CdPbTe2 in R-3m, (11-20) facet, 6.6 Å film by PBEsol => average distance from each atom to its closest neighbor 2.905 Å, height difference between the highest and lowest nuclei in the film 4.567 Å, shortest interatomic contact 2.787 Å
TiW in Cmmm, (0 1 0) facet, 13.7 Å film by PBE => average distance from each atom to its closest neighbor 2.713 Å, height difference between the highest and lowest nuclei in the film 11.52 Å, shortest interatomic contact 2.650 Å